Simulation summary

| Crystal | Space group | Method | Volume [Å^3/atom] |
|---|---|---|---|
| triclinic C17H13NO5 | P-1, triclinic | r²SCAN+rVV10 | 9.2 |
| rhombohedral K4Pr3NpS8 | R-3m, rhombohedral | r²SCAN+rVV10 | 27.7 |
| orthorhombic La3GeS2 | Immm, orthorhombic | r²SCAN+rVV10 | 27.2 |
| monoclinic RbCuICl6 | C2, monoclinic | r²SCAN+rVV10 | 30.4 |
| EuZnH4 | Pnma | r2SCAN | 11.1 |
| tetragonal Ti2Rh3Zn | P4/mmm, tetragonal | r2SCAN | 14.3 |
| monoclinic PbGdAgS3 | C2/m, monoclinic | r2SCAN | 23.5 |
| KCuCdF6 | Imma | r2SCAN | 14.4 |
| monoclinic Sc6AuAl3 | P2_1/m, monoclinic | r2SCAN | 20.6 |
| monoclinic Cu3AsS | P2_1/m, monoclinic | r2SCAN | 16.7 |
| Mg5NiAu4 | P4/mmm | r2SCAN | 16.8 |
| C10H9Cl2HgN3 | P-1 | r²SCAN+rVV10 | 11.2 |
| hexagonal SrRh6Sn3As | P-6m2, hexagonal | r2SCAN | 17.7 |
| tetragonal ScZr2Sn | P4/mmm, tetragonal | r2SCAN | 22.3 |
| triclinic C17H12BrN3O6 | P-1, triclinic | r²SCAN+rVV10 | 10.2 |
| tetragonal Y2MgSe3 | I4/mmm, tetragonal | r2SCAN | 23.0 |